First-principles data

transition-state theory on rev-vdW-DF2//r2SCAN+rVV10 predicts that the reaction MoOCl4 → MoOCl3* + Cl* at a full inhibitor layer of ethanol (bound by EtOH → C2H5O* + ½ H2; 5.9 per nm²), less one molecule per cell, on clean (110) facet of Mo (1.54 nm² cell, gas at 10 Pa) (remark: not checked against measurements; an upper limit; other bonds change too; the adsorbed precursor is ionized, so this holds only at about one per cell; the inhibitors move aside, over an unknown barrier; the reference layer relaxed to a lower form; with estimated vibrations) has a log10 of the net rate per site in s⁻¹, ignoring competing reactions (250 °C) of 4.2, a log10 of the net rate per site in s⁻¹, ignoring competing reactions (400 °C) of 4.1 and a log10 of the net rate per site in s⁻¹, ignoring competing reactions (550 °C) of 4.1.
r2SCAN+rVV10 gives the etch step (*O)SiF3 + HF(g) + H2O(g) → *OH + H2O(g) + SiF4(g) (HF breaking the last Si-O back bond, with H2O as the proton's relay; once the site has reacted with 2 HF) on OH-covered amorphous SiO2 (4.1 nm⁻²) (at a site where one Si atom starts bonded to F at 1.56, F at 1.57, F at 1.57, O at 1.60 Å, 1.45 nm² cell) (remark: one patch of a glass that a learned potential made; one site of one small amorphous model; the saddle covers only a later part of the step; the saddle covers only part of the step; the surface is metastable, as it has a lower form) a zero-point correction to the activation barrier (from the adsorbed state) of 0.00 eV and a zero-point correction to the transition-state energy (relative to the separated reactants) of 0.18 eV.
r2SCAN+rVV10 predicts that single Al atom on freestanding 1H-phase MoSe2 monolayer with both Se atoms removed from each of two neighbouring columns (at the transition state for passing through) has a deformation energy of the sheet of 0.45 eV.
ωB97M-V//r2SCAN+rVV10 predicts that the reaction O-H* + AlH3(NEtMe2) → O-AlH2(NEtMe2)* + H2 (first ligand exchange) on hydroxylated α-Al2O3(0001) with 15.3 bridging OH/nm² (1.37 nm² cell) (remark: r2SCAN+rVV10 missed its lab check on barriers) has an activation barrier (from the adsorbed state) of 0.83 eV, a transition-state energy (relative to the separated reactants) of -0.33 eV and a reverse barrier (from the adsorbed products) of 1.11 eV.
ωB97M-V//ωB97X-D3(BJ) gives the gas-phase dissociation Si(OMe)3(OiPr) → Si(OMe)3 + OiPr (remark: not checked against measurements) a bond dissociation energy at 0 K of 5.46 eV.
r²SCAN gives polar o-Hf0.5Zr0.5O2 with 6.25% of the cations replaced by Ga and 1.56% of the O sites left vacant as compensation ((001) film at -2% biaxial strain, one quasi-random Hf15Zr15Ga2O63 cell, uniform polarization reversal through the tetragonal structure) (remark: the same calculation in r2SCAN+rVV10 missed its lab check; real films switch at far lower fields) an intrinsic coercive field from the path's steepest slope (forward) of 8.1 MV/cm and an intrinsic coercive field from the path's steepest slope (backward) of 5.4 MV/cm.
r2SCAN+rVV10 predicts that polar o-ZrO2 with 6.25% of the cations replaced by La and 1.56% of the O sites left vacant as compensation ((001) film at +1% biaxial strain, one quasi-random Zr30La2O63 cell) (remark: not checked against measurements) has a lattice constant a of 5.353 Å, a lattice constant b of 5.137 Å and a lattice constant c of 5.098 Å.
HSE06 gives B_O in alpha-tin(II) oxide (P4/nmm) (remark: this charge state isn't settled) a distance from the B atom to its nearest neighbour, O (charge +2) of 1.31 Å, a displacement of the B atom from the lattice site (charge +2) of 0.70 Å, a distance from the B atom to its nearest neighbour, Sn (charge -1) of 2.22 Å and a displacement of the B atom from the lattice site (charge -1) of 0.08 Å.
PBEsol on r2SCAN geometries gives an interstitial Bi atom in OSG (SiCOH) with two methyl groups per three Si atoms (Fermi level at mid-gap) (remark: not checked against measurements; the glass is a bond-switching model) a most stable charge state of 0.00 e.
PBEsol ΔSCF on r2SCAN+rVV10 geometries gives an Al atom (bonded to 3 Cl, and to Co of the surface) of intact adsorbed AlCl3 on uncovered (111) face of CoSi2 with a terminal silicon–cobalt–silicon trilayer (coverage 0.91 per nm²) (remark: not checked against measurements) a core-level Al 2p3/2 binding-energy shift (relative to Al bonded to 3 Cl in gaseous AlCl3, after adding the adsorbate-free surface's work function) of -3.19 eV.
r2SCAN (VASP) predicts that P-site As at the (111) ISF in aluminum monophosphide (F-43m) (charge 0) has a relaxation volume (far from the fault) of 4.4 Å³.
B2GP-PLYP-D3(BJ)//ωB97X-D3(BJ) predicts that the gas-phase dissociative ionization e⁻ + SeCl(SMe) → SeCl + SMe⁺ + 2 e⁻ (remark: not checked against measurements) has a thermochemical threshold energy at 0 K of 11.54 eV.
B3LYP-D4/C-PCM with no outer waters gives [In(CH3N5)(OH)(H2O)4]²⁺ dissolved in water (octahedral, singlet, ligand bound by 1 ring N, protonated at ring N; ligand, in any protonation state: 5-aminotetrazolate) a bond length from In to the ligand's ring N of 2.227 Å, a bond length from In to hydroxide of 2.064 Å, a shortest bond length from In to water of 2.244 Å and a longest bond length from In to water of 2.251 Å.
rev-vdW-DF2 gives SiClF adsorbed on Si-terminated tetragonal MoSi2(112) (remark: this method missed its lab check) a formation energy (against HF(g), SiH4(g), HCl(g) and H2(g)) of -2.60 eV.
r2SCAN on HSE06 geometries predicts that Mo_Si in diamond cubic elemental silicon (charge 0, spin 1, about Td symmetry, nucleus: Si with 4 Si at 2.35 to 2.36 Å, 3.89 Å from the atom with the most spin, mean of 12 alike) (remark: the isotropic part lacks core polarization) has an isotropic ²⁹Si hyperfine coupling a of -16.3 MHz and an axial ²⁹Si hyperfine coupling b (A∥ = a + 2b) of -1.14 MHz.
LDA gives P21/c HfO2 with 12.5% of the cations replaced by Lu and 12.5% by Ta (stress-free, one quasi-random Hf24Lu4Ta4O64 cell) (remark: not checked against measurements) a mean optical permittivity of 5.08.
PBE0-D3(BJ)/SMD//B3LYP-D4 with 12 explicit outer waters gives the aqueous ligand substitution [RuF4(H2O)2] + F⁻ → [RuF5(H2O)]⁻ + H2O (remark: the same calculation in ωB97M-V/SMD missed its lab check; the method's mean absolute error on like measurements is 2.2 log units) a log10 of the binding constant at 25 °C of 0.1.
PBEsol on r2SCAN+rVV10 geometries gives rutile TiO2 with 1 Al for Ti and 1 Ta for Ti in 8 formula units (lowest arrangement found, (101) film clamped to the lattice of SnO2, space group P1, the ideal rutile cell's axes) (remark: not checked against measurements; for one orientation of the dopants) a mean Born effective charge of Ta along a of 6.63 e, a mean Born effective charge of Ta along b of 6.40 e, a mean Born effective charge of Ta along c of 8.43 e, a mean Born effective charge of O along a of -2.58 e, a mean Born effective charge of O along b of -2.56 e and a mean Born effective charge of O along c of -3.33 e.
RPBE//rev-vdW-DF2 gives CH3CH(CH3)NC(CH3)(O)NCH(CH3)CH3 adsorbed on the Cu (111) facet (remark: the same calculation in rev-vdW-DF2 missed its lab check) a formation energy (against CH4(g), NH3(g), H2O(g) and H2(g)) of 12.08 eV.
PBEsol ΔSCF on r2SCAN+rVV10 geometries gives a Br atom (bonded to Ti of the surface; accepting an H bond from O) of reacted HBr (split into Br (on Ti) and H (on O)) on bare anatase TiO2(101) (coverage 0.86 per nm²) (remark: its lab check passed, but had no case like this; other products may be lower) a core-level Br 3d5/2 binding energy (from the vacuum level of the adsorbate-free surface, calibrated to one measured line) of 73.66 eV.
PBEsol gives perovskite SrSnO3 ((111) film at +2% biaxial strain, space group P21/c, pseudocubic axes a ≤ b ≤ c) (remark: the same calculation in r2SCAN+rVV10 missed its lab check; r2SCAN+rVV10 missed a lab check of how strain shifts anatase's soft mode) a soft-mode frequency along a of 144 cm-1, a soft-mode frequency along b of 144 cm-1, a soft-mode frequency along c of 117 cm-1, a soft-mode share of the ionic permittivity along a of 0.12, a soft-mode share of the ionic permittivity along b of 0.12 and a soft-mode share of the ionic permittivity along c of 0.13.
r2SCAN+rVV10 gives the reaction Si-CH3 + HCl → Si-Cl + CH4 of one molecule with one Si-CH3 bond in hydrogenated amorphous silicon carbide (SiC:H) with 42% H (modelled as Si40C44H60) (at one 1.89 Å bond picked as typical, with the attacked Si bonded to 4 C, and the leaving C to 3 H and 1 Si at angles of 111°, 111° and 112° to the bond, in the product) (remark: the glass is a bond-switching model) a distance from the attacked Si to the molecule's Cl of 2.10 Å.
detailed balance with unit sticking on r2SCAN+rVV10//rev-vdW-DF2 predicts that CH3 adsorbed on the Mo/N-terminated (001) surface of β-Mo2N (remark: the same calculation in rev-vdW-DF2 missed its lab check on binding energies) has a log10 of the desorption rate constant in s⁻¹ (200 °C) of -6.1, a log10 of the desorption rate constant in s⁻¹ (300 °C) of -2.2 and a log10 of the desorption rate constant in s⁻¹ (400 °C) of 0.5.
rev-vdW-DF2 gives the band of the bend of OH bonded to two Hf (the higher in wavenumber of 2 such; one mode per cell) at the reacting site before the step Mo(CO)6 → Mo(CO)5* + CO on hydroxylated monoclinic HfO2(-111), with 2.3 terminal OH and 2.3 bridging OH per nm² (1.3 nm² cell) (remark: such values missed their lab check in r2SCAN+rVV10) a harmonic wavenumber of 1080 cm-1.
CCSD(T)//ωB97X-D3(BJ) gives the vapor-phase ligand metathesis of WF6 with Al(CH3)3 giving W(CH3)F5 and Al(CH3)2F (remark: not checked against measurements) a reaction enthalpy at 298 K of -37.2 kJ/mol.
ωB97M-V//r2SCAN+rVV10 predicts that the reaction [C2H2N3]* + Ru(tmm)(CO)3 → [C2H2N3]Ru(tmm)(CO)2* + CO (Ru(tmm)(CO)3 = tricarbonyl(trimethylenemethane)ruthenium) at a full inhibitor layer of 1,2,4-triazole (bound by triazole + NH2* → C2H2N3* + NH3; 3.4 per nm²), less one molecule per cell, on NH2/NH-terminated amorphous Si3N4 (4.3 NH2/nm², 4.3 NH/nm²) (1.16 nm² cell) (remark: not checked against measurements; from a constrained structure, not a true saddle; its edge-sharing tetrahedra may be unusually reactive; one patch of a glass that a learned potential made; the slab has a lower form) has a transition-state energy (relative to the separated reactants) of 0.21 eV and an activation barrier (from the adsorbed state) of 1.07 eV.
rev-vdW-DF2 predicts that the band of the antisymmetric Mo-O stretch of O bonded to Mo and Ru (one mode per cell) at the reacting site after the step MoO2Cl2 → MoO2Cl* + Cl* on uncovered (0001) face of ruthenium (1.0 nm² cell) (remark: the product may have lower forms) has a mean length of the stretching bonds of 1.789 Å.
harmonic transition-state theory on r2SCAN+rVV10//rev-vdW-DF2 gives C2H5* + O* → CH3CH* + OH* on Ir(111) (remark: the same calculation in rev-vdW-DF2 missed its lab check on barriers) a log10 of the forward rate constant in s⁻¹ (200 °C, per site at unit coverages) of 0.7, a log10 of the forward rate constant in s⁻¹ (300 °C, per site at unit coverages) of 2.8, a log10 of the forward rate constant in s⁻¹ (400 °C, per site at unit coverages) of 4.3 and a log10 of the backward rate constant in s⁻¹ (300 °C, per site at unit coverages) of 3.2.
ωB97M-V/C-PCM//B3LYP-D4 predicts that the aqueous cleavage of the Sn-O bond of Sn(OH)3-OGa(OH)2(H2O) (a cluster model of an oxide of In, Ga, Zn or Sn, such as IGZO or ITO) by F⁻ (3 further explicit waters, etchant at 1 mol/L, a path on which the metal first binds the new group) (remark: this method missed its lab check; the change with temperature is unreliable; the metal has fewer neighbors than in many solids, so may react far more easily than its film; the metal may hold too few waters; ωB97M-V's barriers on metals are below measured ones; forms with a further bridge, which can be much lower, were left out) has a log10 of the Eyring rate per bond in s⁻¹ (80 °C, 1 mol/L of etchant) of 5.7.
LC-ωPBE-D3(BJ)/SMD//B3LYP-D4 predicts that the aqueous oxidation of the Si-H bond of Si(SiH3)2F-H (a cluster model of silicon) by HO2⁻ (3 further explicit waters, etchant at 1 mol/L, multistep oxidation) (remark: this method missed its lab check; the change with temperature is unreliable) has a log10 of the Eyring rate per bond in s⁻¹ (80 °C, 1 mol/L of etchant) of 0.3.
HSE06 predicts that an N vacancy near the SiO2/polar-GaN interfaces (3.9 Å into the GaN from interface 1, the Ga face, (0001), of GaN against SiO2, at a site bonded to 4 Ga) (remark: one site in one model; this method missed its lab check) has an isotropic Ga-69 hyperfine coupling of the atom with the most spin (charge state 0) of 1135.4 MHz.
B2GP-PLYP-D3(BJ)//ωB97X-D3(BJ) predicts that the gas-phase dissociative electron attachment e⁻ + SiHEt → SiEt⁻ + H (remark: not checked against measurements) has a thermochemical threshold energy at 0 K of 2.27 eV.